With HSE06+D3(BJ), we obtain for interstitial hydrogen near the interface between amorphous HfO2 and monolayer WS2 (d = 5.6 Å from interface 2 into a-HfO2, bonding: 1 O (q = +1), 3 Hf (q = -1)) (remark: one site in one model; one charge is only metastable; its depth differs with its charge; this method missed its lab check) a (+1/-1) charge transition level above the VBM of monolayer WS2 of 2.62 eV, a (+1/-1) transition level below the conduction band minimum of monolayer WS2 of -0.55 eV, a (+1/-1) charge transition level above the VBM of amorphous HfO2 of 3.92 eV and a trap level (+1/-1) below EC of a-HfO2 of 1.63 eV.